First-principles data

[SnCl2(H2O)]⁰(aq), trig. pyramidal, 2S + 1 = 1 by ωB97M-V/SMD//B3LYP-D4 with no outer waters → IAO-derived charge on the tin atom 0.96 e, average intrinsic atomic orbital (IAO) charge per Cl ligand -0.56 e, intrinsic atomic orbital (IAO) charge of the aqua ligand 0.16 e, net atomic charge of the most positive H from IAO population analysis 0.439 e
hydrogenated a-Si containing 10 atomic percent hydrogen (represented by H12Si108), reaction Si-Si + H2S → Si-SH + H-Si of one molecule with one Si-Si bond, at one 2.41 Å bond picked as typical, with the attacked Si bonded to 4 Si, and the leaving Si to 4 Si at angles of 90°, 107° and 118° to the bond, in the product by r²SCAN+rVV10 (remark: a learned potential made the glass) → QTAIM charge of the attacked Si center 0.46 e, atoms-in-molecules (AIM) net charge of the leaving silicon 0.52 e, Bader charge on the S atom of the molecule -0.65 e, AIM charge on the hydrogen atom being transferred -0.64 e
β-Mo2N (001), clean surface, etch step NF3(g) → 3 F (each on 1 Mo) + N (on 5 Mo) (NF3 breaking its N-F bond), 1.44 nm² slab cell by r²SCAN+rVV10 (remark: its electronic state is in doubt; r2SCAN+rVV10's magnetism here may be an artefact; the surface is metastable, as it has a lower form) → zero-point energy correction to the reaction energy, from separated reactants to product -0.03 eV
GaN, substitutional Ca impurity at the Ga site complexed with a substitutional Zn impurity at the Ga site (Ca_Ga–Zn_Ga), charge -1, spin 1/2, about Cs symmetry, nucleus: Zn with 4 N at 2.00 to 2.03 Å, part of the defect, 2.03 Å from the atom with the most spin by DD-PBE0 on HSE06 geometries → eQV_zz/h (⁶⁷Zn) 14.8 MHz, net unpaired spin inside the atomic Voronoi polyhedron 0.016 electrons
a 6-atom Bi cluster on hydroxylated α-Al2O3(0001), with 15.3 bridging OH per nm², lowest form found, unreacted with the surface by HSE06+D3(BJ)//r²SCAN+rVV10 (remark: the same calculation in r2SCAN+rVV10 missed its lab check) → energy gain per atom on clustering of isolated adatoms (positive if clustering is favorable) 1.81 eV, binding energy per atom relative to free atoms (positive = bound) 2.31 eV, fragmentation energy into adsorbed clusters of 4 and 2 atoms 1.22 eV
zinc blende AlN co-doped with 8.33% Be and 8.33% Ge on the cation sites, unstressed, disorder represented by a single Al40Be4Ge4N48 quasirandom cell by DFT-PBEsol (remark: not checked against measurements) → a-axis length 4.352 Å
wet-etch step in which HF and H3O⁺ in water jointly break the Ga-N bond of the GaN cluster model Ga(OH)F(H2O)-NHGa(OH)2(H2O), 3 additional explicit water molecules, 1 M preassociated etchant, incoming ligand binds to the metal first by ωB97M-V/C-PCM//B3LYP-D4 (remark: this method missed its lab check; the change with temperature is unreliable; the metal has fewer neighbors than in many solids, so may react far more easily than its film; the metal may hold too few waters; ωB97M-V's barriers on metals are below measured ones; forms with a further bridge, which can be much lower, were left out) → log10 of the Eyring rate constant per bond (s⁻¹) at 80 °C and 1 M preassociated etchant 0.8
amorphous HfO2 on monolayer WS2, O atom (bonded to 3 Hf at 2.01 to 2.17 Å; 2.5 Å from the defect's centre; 4.1 Å into the amorphous HfO2 from the interface) at an O vacancy (charge 0; 3.2 Å into the amorphous HfO2 from the interface) in a stack by r²SCAN ΔSCF on HSE06+D3(BJ) geometries (remark: atoms' shifts narrowly missed their lab check; one small model of the interface) → O 1s core-level shift with respect to the mean binding energy in the interior of a-HfO2 without the defect 0.00 eV
β-Si3N4(0001) surface terminated with 6.0 NH2 and 6.0 NH per nm², band of the Si-N stretch of NH2 bonded to Si (2 modes per cell) at the reacting site before the step N-H* + SiMe2(NMe2)2 → N-SiMe(NMe2)2* + CH4, 1.5 nm² per periodic cell by rev-vdW-DF2 (remark: not checked against measurements) → integrated IR absorption intensity per cell, polarised along the surface normal 39 km/mol
Pd2Si (P-62m), free-standing 1.68 nm thick (10-10) film, 21 atomic layers, both faces Pd-terminated and cut 0.34 Å above the next Si layer, 300 K, current along [0001] by RPBE on rescaled r²SCAN geometries (remark: not checked against measurements) → conductance per unit width in the ballistic limit (Fermi energy shifted by -0.2 eV) 9.13 G₀/nm, conductance per unit width in the ballistic limit (Fermi energy shifted by -0.1 eV) 7.46 G₀/nm, conductance per unit width in the ballistic limit (Fermi energy shifted by +0.1 eV) 7.60 G₀/nm, conductance per unit width in the ballistic limit (Fermi energy shifted by +0.2 eV) 7.64 G₀/nm
fluorinated wurtzite ZnO(10-10), with 11.9 F per nm², ligand transfer F* + Al(NMe2)3 → NMe2* + AlF(NMe2)2, which hands NMe2 to a top Zn atom (originally bonded to 4 F and 1 O), 1.34 nm² cell by rev-vdW-DF2//r²SCAN+rVV10 (remark: r2SCAN+rVV10 missed its lab check on barriers; a lower path may exist; a more strongly bound state lies off this path; its electronic state is in doubt; the surface is metastable, as it has a lower form) → largest cumulative energy rise from any state to a later one on the reaction and desorption pathway 1.36 eV
[Co(C2H7NO)(H2O)4]3+ = [Co(C2H6NO)(H2O)4]2+ + H+ (aqueous), ligand, in any protonation state: ethanolamine by ωB97M-V/C-PCM//B3LYP-D4 with no outer waters and a literature proton hydration energy (remark: the same calculation in ωB97M-V/SMD missed its lab check) → pKa value at 25 °C -13.1
ferroelectric orthorhombic HfO2, substitutional F impurity at the O site complexed with H at an interstitial site (F_O–H_i), charge -1, spin 1/2, on the O site with 3 Hf at a mean 2.10 Å, about C1 symmetry, nucleus: Hf with 7 O at 2.03 to 2.26 Å, 5.88 Å from the atom with the most spin by DFT-HSE06 (remark: this charge is never the stable one; the electron may be partly the host's own) → net unpaired spin inside the atomic Voronoi polyhedron 0.009 electrons, PAW-sphere s spin population of the atom 0.001 electrons, integrated d spin density inside the atomic PAW sphere 0.008 electrons
Zr interstitial in a-W36Si14N50, largest-void insertion with ionic relaxation, mean of the per-site values by DFT-r2SCAN (remark: this method missed its lab check; a learned potential made the glass; some hops don't start from their lowest state; other atoms move most in some hops; single hops understate the barrier to diffusion) → minimum migration energy for one hop 1.31 eV, E_sol at the TS of the minimum-barrier hop (vs. bulk Zr) -1.15 eV
TiSi (Pnma), S trapped at a vacancy of Si by r²SCAN+rVV10 on rescaled r²SCAN geometries (remark: not checked against measurements) → log₁₀(N_vac/N_host) for a trapped S fraction of 0.5 at T = 100 °C -77.1, log₁₀(N_vac/N_host) for a trapped S fraction of 0.5 at T = 400 °C -43.0, log₁₀(N_vac/N_host) for a trapped S fraction of 0.5 at T = 800 °C -27.3
Ge(110) with one F on each top Ge atom, etch step F(g) → F (on its neighbour Ge), with the surface's Ge-Ge parted (the first reaction of F• near the Ge-Ge chain bond of (*Ge)(*GeF)2GeF), 1.36 nm² slab cell by r²SCAN+rVV10 → Ge-F distance of the newly formed bond in the product 1.71 Å
a-GaZnO (Ga:Zn = 1:2), Ga atom (bonded to 4 O; to 5 O without the defect; 3.56 Å from the defect) at an O vacancy (charge +2; the missing O was bonded to 1 Ga and 2 Zn; nearest metals Zn at 1.8 Å, Ga at 1.9 Å, Zn at 2.2 Å, Ga at 3.1 Å and Zn at 3.4 Å) by DFT-r2SCAN (remark: such values missed their lab check; a learned potential made the glass; includes a lasting rearrangement of the glass) → ⁷¹Ga quadrupole coupling constant (C_Q) -12.9 MHz, electric field gradient asymmetry parameter 0.50
Mo at the coincidence interface of Ir(111) with bcc Ta(110), one solute atom per 0.77 nm², matched at 6:5 surface cells, rotated by 19.5°, Ta strained by 0.8% and -1.3% by DFT-PBEsol (remark: the same calculation in r2SCAN missed its lab check; an idealized interface, with no sites tried inside the Ta; the conductor would break within itself first) → Rice-Wang embrittlement energy per solute atom, signed negative for embrittlers and positive for cohesion enhancers, solute ending up on the Ir fracture surface -0.41 eV
a single Sb adatom at a B step (with a triangular microfacet) of Ag(111) by DFT-PBEsol (remark: the same calculation in r2SCAN+rVV10 missed its lab check on barriers) → migration barrier on the upper terrace, by hopping 0.050 eV, energy barrier for hops parallel to the step, at its lower edge 0.427 eV, energy barrier for an adatom at the upper step edge to hop down to the lower terrace 0.681 eV, Ehrlich–Schwoebel barrier for hopping (step-descent saddle energy minus terrace saddle energy) 0.632 eV, push-out barrier for step descent, from the upper edge 0.069 eV, Ehrlich–Schwoebel barrier for exchange (step-descent saddle energy minus terrace saddle energy) 0.020 eV
RhCl(CO)2 adsorbed on Rh(211) precovered with 5.6 Cl per nm², 1.07 nm² cell by rev-vdW-DF2 (remark: the layer rearranges into a higher form than its reference, and a lower one may exist) → Bader charge on the adsorbate (net) -0.31 e, adsorbate-induced work function change 0.20 eV, largest harmonic frequency of the adsorbed species 2002 1/cm
gas-phase dissociative electron attachment e⁻ + GaBr3(OMe2) → GaBr2(OMe2) + Br⁻ by CCSD(T)//ωB97X-D3(BJ) (remark: not checked against measurements) → 0 K thermochemical threshold energy 0.55 eV
SiF3 adsorbed on a silicon-terminated TaSi2(10-12) slab precovered with 3.9 chlorine atoms per nm², slab cell with a surface area of 1.53 nm² by rev-vdW-DF2 (remark: this method missed its lab check on clean surfaces) → formation energy referenced to gas-phase HF, SiH4 and H2 -4.38 eV, change in adsorption energy relative to the clean surface (positive = weaker binding) 0.08 eV
MoSi2 (No. 139), O at an interstitial site (O_i), in equilibrium with H2O and H2 at 1 bar each, compound phases excluded by r²SCAN+rVV10 on rescaled r²SCAN geometries (remark: not checked against measurements) → log10 of the oxygen solubility (atoms per host atom) at 100 °C -48.0, log10 of the oxygen solubility (atoms per host atom) at 400 °C -27.6, log10 of the oxygen solubility (atoms per host atom) at 800 °C -18.0
MoP (No. 187), Cr at an interstitial site (Cr_i) by optB86b-vdW on r²SCAN geometries (remark: not checked against measurements) → heat of solution of Cr from bulk chromium 4.66 eV
isolated graphene monolayer, one impact of a neutral 15 eV Ar atom, normal incidence, impact parameters 1.10 and 1.11 Å to two top-layer C atoms, slab at 0 K, depth measured from the topmost host atom, positive inward by r²SCAN molecular dynamics (remark: one trajectory, not a mean) → distance from the impinging particle to its closest neighbor after 86.9 fs of simulation time 3.75 Å
c-BN, substitutional Co impurity at the B site (Co_B), charge 0, spin 1, about Cs symmetry, nucleus: N with 3 B at 1.51 to 1.55 Å and 1 Co at 1.78 Å, 1.78 Å from the atom with the most spin, mean of 2 alike by DFT-HSE06 → spin-up minus spin-down p occupation in the atom's PAW sphere 0.035 electrons
V_O filled by one H in amorphous Sn-Zn-O, Sn:Zn = 2:1, q = +1, H–Sn = 1.71 Å, nearest O at 2.24 Å from H by DFT-r2SCAN (remark: a learned potential made the glass; this method's wavenumbers just missed their lab check) → highest harmonic wavenumber of H 1940 1/cm, H Bader charge -0.33 e
a-InGaO (In:Ga = 2:1), O atom (bonded to 3 In and 1 Ga; 3.39 Å from the defect) at an O vacancy holding two H (charge +2; as one H on metal and a hydroxyl; the missing O was bonded to 4 In; nearest metals In at 2.1 Å, In at 2.2 Å, In at 2.5 Å, In at 2.6 Å and Ga at 3.6 Å) by LAK on r²SCAN geometries (remark: such values missed their lab check; a learned potential made the glass) → C_Q(¹⁷O) -2.02 MHz
wurtzite CdS (P63mc), Pb on Cd's site, with the pure elements as reservoirs by DFT-HSE06 (remark: not checked against measurements) → ΔH_f (E_F = E_VBM + E_g/2) 1.25 eV, favoured charge state with the Fermi energy at the middle of the band gap 0.00 e, formation energy in the +2 charge state with the Fermi level at the valence band maximum -0.09 eV, formation energy in the +1 charge state with the Fermi level at the valence band maximum 0.39 eV, formation energy in the 0 charge state with the Fermi level at the valence band maximum 1.25 eV
GaAl3P4 (No. 215), Mo at an interstitial site (Mo_i), ordered phase of the alloy by DFT-HSE06 (remark: a lower state may be missing; less sure for a partly filled d or f shell; this method missed its lab check) → trap level E_t − E_v (2+/+) 0.56 eV, trap depth E_c − E_t (2+/+) 1.75 eV, trap level E_t − E_v (+/0) 1.15 eV, trap depth E_c − E_t (+/0) 1.15 eV
a single Sb adatom at a B step (with a triangular microfacet) of Zn(0001) by transition-state theory on r²SCAN+rVV10 (remark: this method missed its lab check on barriers; only a scale, as the barrier is under 3 kT) → terrace hopping rate per path at 25 °C 9.8e+10 s⁻¹, terrace hopping rate per path at 100 °C 1.8e+11 s⁻¹, terrace hopping rate per path at 250 °C 3.5e+11 s⁻¹, terrace hopping rate per path at 400 °C 5.2e+11 s⁻¹
amorphous In-Ga-Zn-O (In:Ga:Zn = 10:1:1), O atom (bonded to 3 In; 3.37 Å from the defect) at interstitial H (charge -1; as a hydroxyl; nearest metals In at 2.4 Å, In at 2.7 Å, In at 2.8 Å, Ga at 2.9 Å and In at 3.4 Å) by HSE06 on r²SCAN geometries (remark: such values missed their lab check; a learned potential made the glass; the structure isn't a minimum in HSE06; it may ionize in a larger cell; metals trap two of the electrons, and in HSE06 such forms are almost never as stable as charge +1; includes a lasting rearrangement of the glass; the sign means little, as η is near 1) → C_Q(¹⁷O) 3.48 MHz